Computed values

| compound | symmetry | case | method | ionization energy [eV] |
|---|---|---|---|---|
| (010) SnGe5 surface | P21/m, #11 | H-passivated thin film, t = 8.2 Å | HSE06 | 4.7 |